orthorhombic BaLuAgSe3 (Cmcm)
functional: PET-OMAD-S (machine-learned potential)
bulk modulus: 43 GPa

In5N4Sb (R3m)
functional: MACE-MPA-0 (machine-learned potential)
bulk modulus: 52 GPa

cubic TiPdSi (F-43m)
functional: r2SCAN meta-GGA
bulk modulus: 158 GPa

tetragonal Ti4MoAl3 (P4/mmm)
functional: SevenNet-l3i5 (machine-learned potential)
bulk modulus: 120 GPa

orthorhombic GaAl4N5 (Imm2)
functional: PET-OMAD-S (machine-learned potential)
bulk modulus: 192 GPa

monoclinic Ir4Sb3AsTe4 (Cm)
functional: r2SCAN meta-GGA
bulk modulus: 130 GPa

Hg2Zn2Se3Te (Cm)
functional: PET-OMAD-S (machine-learned potential)
bulk modulus: 52 GPa

rhombohedral MgAl2HfO6 (R3)
functional: DFT (PBEsol)
bulk modulus: 187 GPa

TaHfW4Mo2 (P-4m2)
functional: PET-MAD-S 1.6 (machine-learned potential)
bulk modulus: 198 GPa

Ga2Al2P3Sb (R3m)
functional: DFT-LDA
bulk modulus: 76 GPa

Sc2GeSe4 (Fd-3m)
functional: DFT (PBEsol)
bulk modulus: 55 GPa

monoclinic CuZnInSe3 (Cm)
functional: PET-OMat-S+D3(BJ) (machine-learned potential)
bulk modulus: 60 GPa

cubic Y3AlN (Pm-3m)
functional: DFT (PBEsol)
bulk modulus: 95 GPa

hexagonal CrRh2 (P6_3/mmc)
functional: DFT (PBEsol)
bulk modulus: 281 GPa

CaNi2Ga (P63/mmc)
functional: DFT (PBEsol)
bulk modulus: 72 GPa

rhombohedral Ge3Pb3C2 (R3m)
functional: MACE-MPA-0 (machine-learned potential)
bulk modulus: 41 GPa

hexagonal PrAuPb (P6_3mc)
functional: PET-OMat-S (machine-learned potential)
bulk modulus: 64 GPa

rhombohedral Y2ZnNi3 (R-3m)
functional: PET-OMat-S (machine-learned potential)
bulk modulus: 102 GPa

tetragonal Fe4Al3Ge (P4/mmm)
functional: DFT (PBEsol)
bulk modulus: 199 GPa

VRuNi (P-6m2)
functional: PET-OMat-S (machine-learned potential)
bulk modulus: 228 GPa

rhombohedral Ag2ZrCl6 (R-3)
functional: rVV10
bulk modulus: 24 GPa

tetragonal SrMgCuSi2 (I-4m2)
functional: PET-OMat-S (machine-learned potential)
bulk modulus: 64 GPa

orthorhombic TiAg4Al (Cmmm)
functional: DFT (PBEsol)
bulk modulus: 130 GPa

rhombohedral Sc3Al2AgSe8 (R3m)
functional: DFT (PBEsol)
bulk modulus: 68 GPa

cubic KRbNaInF6 (F-43m)
functional: PBEsol+D3
bulk modulus: 51 GPa

monoclinic Mg2ZrTiN4 (P2/m)
functional: PET-MAD-S 1.6 (machine-learned potential)
bulk modulus: 187 GPa

orthorhombic MnMo2Al3 (Cmmm)
functional: DFT (PBEsol)
remark: not the ground state
bulk modulus: 166 GPa

tetragonal YScAg2 (P4/mmm)
functional: HSE06 hybrid DFT
bulk modulus: 75 GPa

tetragonal Ca2La4Pd3Pt3 (I4/mmm)
functional: DFT (PBEsol)
bulk modulus: 75 GPa

monoclinic Cs2Li3At5 (C2/m)
functional: DFT (PBEsol)
bulk modulus: 11 GPa

trigonal Co2Ge2Si (P-3m1)
functional: HSE06 hybrid DFT
bulk modulus: 179 GPa

monoclinic ZrMoGe2Si2 (C2/m)
functional: DFT (PBEsol)
bulk modulus: 149 GPa